{"formula": "monoclinic Ca3Fe2Cu2As4", "sg": "P2/c, No. 13", "xc": "r2SCAN", "electrons per atom (filled shells, Fe 3d)": 6.6, "band centre from the Fermi level (filled shells, Fe 3d) [eV]": -3.22, "electrons per atom (filled shells, Cu 3d)": 9.8, "band centre from the Fermi level (filled shells, Cu 3d) [eV]": -3.29, "electrons per atom (filled shells, As 4s)": 1.7, "band centre from the Fermi level (filled shells, As 4s) [eV]": -11.36}
{"formula": "monoclinic Sc6As2PS3", "sg": "C2/m, No. 12", "xc": "r2SCAN", "mean interband ε2 from 800 to 2500 nm": 3.1}
{"formula": "tetragonal ScHf5Fe4", "sg": "P4/mmm, No. 123", "xc": "r2SCAN", "mean Bader charge (Sc) [e]": 1.00, "mean Bader charge (Hf) [e]": 0.90, "mean Bader charge (Fe) [e]": -1.38}
{"formula": "ZnS", "sg": "P3m1", "measured": "ZnS (phase not stated): hole mass 0.59 m_e", "xc": "r2SCAN", "electron density of states mass [m_e]": 0.20, "effective density of conduction states at 300 K [per cm³]": 2.2e+18, "distance to the next conduction band [eV]": 0.01, "hole mass [m_e]": 1.3, "hole density of states mass [m_e]": 1.9, "effective density of valence states at 300 K [per cm³]": 6.5e+19}
{"formula": "triclinic CsHg2VCl8", "sg": "P-1, No. 2", "xc": "r2SCAN+rVV10", "sizes of spin moments (with spin-orbit coupling, V) [μB]": 1.69}
{"formula": "triclinic C14H14B2CuN2O8S4", "sg": "P-1, No. 2", "xc": "r2SCAN+rVV10", "electrons per atom (filled shells, B 2p)": 1.3, "band centre from the valence band top (filled shells, B 2p) [eV]": -6.26, "electrons per atom (filled shells, C 2p)": 2.4, "band centre from the valence band top (filled shells, C 2p) [eV]": -6.36, "electrons per atom (filled shells, O 2p)": 4.7, "band centre from the valence band top (filled shells, O 2p) [eV]": -5.40}
{"formula": "hexagonal Cs3Ir2H9", "sg": "P6_3/mmc, No. 194", "xc": "r2SCAN", "energy above hull [meV/atom]": 0.0, "cohesive energy [eV/atom]": 3.06, "density [g/cm³]": 4.98, "formation energy with spin-orbit coupling [eV/atom]": -0.394}
{"formula": "hexagonal Y10NiZn3", "sg": "P6_3/mmc, No. 194", "xc": "r2SCAN", "volume [Å³/atom]": 26.7}